Calculated properties

1. Mg2Sc3Ni3 (P63/mcm), neutral Sc-on-Mg antisite, 32-atom cell, from the pure elements: HSE06 (remark: doubtful: it includes the strain energy of another functional's geometry) defect formation energy -0.12 eV
2. theta-Al2Cu (I4/mcm), neutral Al vacancy, 24-atom cell, Al-rich: r2SCAN defect formation energy 1.33 eV
3. Co₈Ge (I4/mmm), neutral missing Co atom (next to 10 Co and 2 Ge), cobalt-rich, 27 atoms/cell: r²SCAN+rVV10 (remark: doubtful: it includes the strain energy of another functional's geometry) defect formation energy 1.36 eV
4. WV₂CrN₄ (P6̄m2), neutral missing N atom (next to 3 Cr and 3 V), 32-atom supercell, referenced to the pure elements: r²SCAN+rVV10 defect formation energy 2.35 eV
5. Rh2CuGe (Fm-3m), neutral N interstitial, 32-atom cell, from the pure elements: MACE-MPA-0 (machine-learned potential) defect formation energy 2.87 eV
6. matlockite-type CaFCl, neutral missing Cl atom, in-plane strain: +1.2% biaxial, plane: (001), cell size: 24 atoms, μi = μi(pure element): SevenNet-0 (machine-learned potential) defect formation energy 3.31 eV
7. Hf4BC3 (Pm-3m), neutral Hf vacancy (next to 2 B and 4 C), 32-atom cell, from the pure elements: LDA (remark: doubtful: it includes the strain energy of another functional's geometry) defect formation energy 9.17 eV
8. Ga₂CuHf₆ (P6̄2m), neutral Ga antisite on the Hf site (14-fold site), 27-atom supercell, referenced to the pure elements: r2SCAN defect formation energy -0.24 eV
9. Be₄NaAs₃ (R3̄m), neutral missing Be atom (4-fold site), 32-atom supercell, referenced to the pure elements: PET-MAD-S 1.6 (machine-learned potential) defect formation energy 0.68 eV
10. Hf2SnS4Se2 (P3m1), neutral Se-on-S antisite (site 4 of 4), 36-atom cell, from the pure elements: GAM (remark: doubtful: it includes the strain energy of another functional's geometry) defect formation energy 0.54 eV
11. Al₁₆Rh₇Ti₆ (Fm3̄m), neutral Mg interstitial, 29-atom supercell, referenced to the pure elements: rev-vdW-DF2 defect formation energy 0.18 eV
12. Fe₂Ag₂Sr₃O₅S₂ (I4/mmm), neutral missing Fe atom, 28-atom supercell, referenced to the pure elements: WC (remark: not the ground state; doubtful: it includes the strain energy of another functional's geometry) defect formation energy 2.50 eV
13. YNi4As2 (P42/mnm), neutral As vacancy, 28-atom cell, from the pure elements: r²SCAN+rVV10 (remark: doubtful: it includes the strain energy of another functional's geometry) defect formation energy 3.19 eV
14. Li2SrSiO4 (I-42m), neutral Si-on-Li antisite, 32-atom cell, from the pure elements: r²SCAN-L (remark: doubtful: it includes the strain energy of another functional's geometry) defect formation energy 5.29 eV
15. In₈Te₄Se₃S (P3m1), neutral Se antisite on the Te site (site 4 of 4), 48-atom supercell, referenced to the pure elements: r²SCAN+D3(BJ) (remark: doubtful: it includes the strain energy of another functional's geometry) defect formation energy -0.39 eV
16. Zn₃LaSi (I4mm), neutral missing Zn atom (4-fold site), 25-atom supercell, referenced to the pure elements: r2SCAN defect formation energy 1.38 eV
17. ZrNbMo (Imma), neutral Mo-on-Zr antisite, 36-atom cell, from the pure elements: r²SCAN+D3(BJ) defect formation energy 1.07 eV
18. In6NP5 (Pmm2), neutral P vacancy (site 3 of 3), 24-atom cell, from the pure elements: LDA (remark: doubtful: it includes the strain energy of another functional's geometry) defect formation energy 2.36 eV
19. AlNb₃C₂N₂ (P3m1), neutral missing N atom (next to 1 Al and 3 Nb), 32-atom supercell, referenced to the pure elements: r2SCAN defect formation energy 2.48 eV
20. LiSb₃O₈ (P2₁/c), neutral O self-interstitial, 48-atom supercell, referenced to the pure elements: HSE06 (remark: doubtful: it includes the strain energy of another functional's geometry) defect formation energy 2.58 eV
21. In₂Rh₄LaCa (P6̄m2), neutral La antisite on the In site, 32-atom supercell, referenced to the pure elements: HSE06 (remark: doubtful: it includes the strain energy of another functional's geometry) defect formation energy -0.55 eV
22. Cu₂RuBa₃O₉ (P3̄m1), neutral missing O atom (next to 1 Cu and 1 Ru), 30-atom supercell, referenced to the pure elements: PBEsol (remark: doubtful) defect formation energy 1.36 eV
23. Cu₂MgCa₂ (P3̄m1), neutral missing Cu atom, 30-atom supercell, referenced to the pure elements: HSE06 (remark: doubtful: it includes the strain energy of another functional's geometry) defect formation energy 0.02 eV
24. AlPtMo₆ (P4̄m2), neutral Mo antisite on the Al site, 32-atom supercell, referenced to the pure elements: r2SCAN defect formation energy 1.37 eV